Calculated properties

r2SCAN+U gives Cd4ZnFe2O7 (C2/m, no. 12) a total magnetic moment per atom of 0.00 μB/atom.

DFT (r2SCAN) gives BaAg2TiSe4 (Cc, no. 9) a total magnetic moment per atom of 0.00 μB/atom.